Calculated properties

ordered Ta0.2Nb0.8Mo (P4/mmm, No. 123), neutral niobium on the tantalum site, supercell size: 40 atoms by r2SCAN+SOC -> density of states N(E) averaged over approximately E_F ± 0.4 eV 0.701 states/eV per atom
Ta3NiS6 (P6322) by HSE -> density of states N(E) averaged over approximately E_F ± 0.4 eV 0.245 states/eV per atom, spin polarization near the Fermi level 22.00 %, largest atomic spin magnetic moment 1.472 μB